Simulation summary

GaAlNP (space group No. 9) was studied in PET-OMat-S (machine-learned potential) (remark: without LO-TO splitting), where its highest Γ-point phonon frequency equals 635 cm-1.
Zn<sub>2</sub>ScNO<sub>2</sub> (space group No. 36) was studied in MACE-MPA-0 (machine-learned potential) (remark: without LO-TO splitting), where its highest Γ-point phonon frequency equals 550 cm-1.
Within MACE-MPA-0 (machine-learned potential), K3AgBr2 (space group I4/mmm) (remark: without LO-TO splitting) is found to have a highest Γ-point phonon frequency of 109 cm-1.
Within r2SCAN, CuHg<sub>2</sub>InSe<sub>4</sub> (space group No. 82) (+1% biaxial strain in the (001) plane) (remark: without LO-TO splitting) is found to have a highest Γ-point phonon frequency of 206 cm-1.